Simulation summary

[r2SCAN] NaBaY(BO₃)₂ [R3̄, #148]: net magnetic moment μ = 0.00 μB/atom
[r2SCAN] barium borophosphate (BaBPO₅) [P3₂21, #154], (101̄0) face: E_surf = 0.54 J/m^2